At the r2SCAN+rVV10 with HSE06 band edges level, SrTe(100)/Bi4Ge3O12(100) shows a valence band offset Ev(SrTe) − Ev(Bi4Ge3O12) of 2.62 eV and a conduction band offset Ec(SrTe) − Ec(Bi4Ge3O12) of 0.233 eV.

According to r2SCAN+rVV10 with HSE06 band edges, I41/amd TiO2(112) on P-43m Cu3NbSe4(110) has a valence band offset Ev(TiO2) − Ev(Cu3NbSe4) of -2.91 eV and a conduction band offset Ec(TiO2) − Ec(Cu3NbSe4) of -1.46 eV.

At the r2SCAN+rVV10 with HSE06 band edges level, P-3m1 PtS2(0001) on P63/mmc InSe(0001) shows a valence band offset Ev(PtS2) − Ev(InSe) of -0.187 eV and a conduction band offset Ec(PtS2) − Ec(InSe) of -0.109 eV.

According to r2SCAN+rVV10 with HSE06 band edges, F-43m ZnTe(110) on Fm-3m Na2Te(111), fit 2 has a valence band offset Ev(ZnTe) − Ev(Na2Te) of 0.132 eV and a conduction band offset Ec(ZnTe) − Ec(Na2Te) of -0.554 eV.

At the r2SCAN+rVV10 with HSE06 band edges level, LaN(100)/RbLaO2(10-14) shows a valence band offset Ev(LaN) − Ev(RbLaO2) of 2.23 eV and a conduction band offset Ec(LaN) − Ec(RbLaO2) of -1.88 eV.

According to r2SCAN+rVV10 with HSE06 band edges, cubic ZnS(111)B/Sm2O2S(0001), coincidence cell 3 (remark: 4f levels left out) has a valence band offset Ev(ZnS) − Ev(Sm2O2S) of -0.459 eV and a conduction band offset Ec(ZnS) − Ec(Sm2O2S) of -0.988 eV.

At the r2SCAN+rVV10 with HSE06 band edges level, KBr(100)/KNdTe2(10-14) (remark: 4f levels left out) shows a valence band offset Ev(KBr) − Ev(KNdTe2) of -3.04 eV and a conduction band offset Ec(KBr) − Ec(KNdTe2) of 0.884 eV.

At the r2SCAN+rVV10 with HSE06 band edges level, InP(110)/PbZrO3(100), coincidence cell 2 shows a valence band offset Ev(InP) − Ev(PbZrO3) of 0.677 eV and a conduction band offset Ec(InP) − Ec(PbZrO3) of -1.47 eV.

At the r2SCAN+rVV10 with HSE06 band edges level, CdTe(100)/SrMg2Sb2(10-11) shows a valence band offset Ev(CdTe) − Ev(SrMg2Sb2) of -0.539 eV and a conduction band offset Ec(CdTe) − Ec(SrMg2Sb2) of -0.542 eV.

According to r2SCAN+rVV10 with HSE06 band edges, LaOCl(001)/Sb2Se3(100), coincidence cell 2 has a valence band offset Ev(LaOCl) − Ev(Sb2Se3) of -2.38 eV and a conduction band offset Ec(LaOCl) − Ec(Sb2Se3) of 1.88 eV.

At the r2SCAN+rVV10 with HSE06 band edges level, HgF2(111)/WSe2(0001) shows a valence band offset Ev(HgF2) − Ev(WSe2) of -2.41 eV and a conduction band offset Ec(HgF2) − Ec(WSe2) of -1.34 eV.

According to r2SCAN+rVV10 with HSE06 band edges, TeO3(0001)/hexagonal MoTe2(0001) has a valence band offset Ev(TeO3) − Ev(MoTe2) of -2.87 eV and a conduction band offset Ec(TeO3) − Ec(MoTe2) of -0.933 eV.

At the r2SCAN+rVV10 with HSE06 band edges level, MoO3(100)/BiInO3(110) shows a valence band offset Ev(MoO3) − Ev(BiInO3) of -1.57 eV and a conduction band offset Ec(MoO3) − Ec(BiInO3) of -2.20 eV.

According to r2SCAN+rVV10 with HSE06 band edges, ZnTe(111)B/Mg2Ge(111), coincidence cell 3 has a valence band offset Ev(ZnTe) − Ev(Mg2Ge) of -1.16 eV and a conduction band offset Ec(ZnTe) − Ec(Mg2Ge) of 0.456 eV.

At the r2SCAN+rVV10 with HSE06 band edges level, CaI2(0001)/Ga2Te5(101), coincidence cell 2 shows a valence band offset Ev(CaI2) − Ev(Ga2Te5) of -1.51 eV and a conduction band offset Ec(CaI2) − Ec(Ga2Te5) of 1.27 eV.

According to r2SCAN+rVV10 with HSE06 band edges, CaSe(100)/BaGeO3(001) has a valence band offset Ev(CaSe) − Ev(BaGeO3) of 2.58 eV and a conduction band offset Ec(CaSe) − Ec(BaGeO3) of -0.0751 eV.

At the r2SCAN+rVV10 with HSE06 band edges level, LiCl(100)/RuS2(100) shows a valence band offset Ev(LiCl) − Ev(RuS2) of -2.59 eV and a conduction band offset Ec(LiCl) − Ec(RuS2) of 3.56 eV.

According to r2SCAN+rVV10 with HSE06 band edges, GaAs(111)A/TlErS2(0001), coincidence cell 2 (remark: 4f levels left out) has a valence band offset Ev(GaAs) − Ev(TlErS2) of -0.0712 eV and a conduction band offset Ec(GaAs) − Ec(TlErS2) of -0.578 eV.

According to r2SCAN+rVV10 with HSE06 band edges, P63/mmc BN(0001) on F-43m CdTe(100), fit 2 has a valence band offset Ev(BN) − Ev(CdTe) of -2.06 eV and a conduction band offset Ec(BN) − Ec(CdTe) of 2.17 eV.

According to r2SCAN+rVV10 with HSE06 band edges, Fm-3m KF(100) on C2221 Y3TaO7(010) has a valence band offset Ev(KF) − Ev(Y3TaO7) of -2.89 eV and a conduction band offset Ec(KF) − Ec(Y3TaO7) of 0.444 eV.

According to r2SCAN+rVV10 with HSE06 band edges, CaO(100)/AlInN2(010) [wurtzite (10-10)] has a valence band offset Ev(CaO) − Ev(AlInN2) of -0.727 eV and a conduction band offset Ec(CaO) − Ec(AlInN2) of 2.07 eV.

At the r2SCAN+rVV10 with HSE06 band edges level, NaF(100)/SrMg2As2(0001) shows a valence band offset Ev(NaF) − Ev(SrMg2As2) of -5.90 eV and a conduction band offset Ec(NaF) − Ec(SrMg2As2) of 1.08 eV.

According to r2SCAN+rVV10 with HSE06 band edges, t-ZrO2(101)/t-HfO2(101) has a valence band offset Ev(ZrO2) − Ev(HfO2) of -0.0891 eV and a conduction band offset Ec(ZrO2) − Ec(HfO2) of -0.701 eV.

According to r2SCAN+rVV10 with HSE06 band edges, Pna21 MgGeN2(010) on F-43m AlAs(110) has a valence band offset Ev(MgGeN2) − Ev(AlAs) of -1.72 eV and a conduction band offset Ec(MgGeN2) − Ec(AlAs) of 0.463 eV.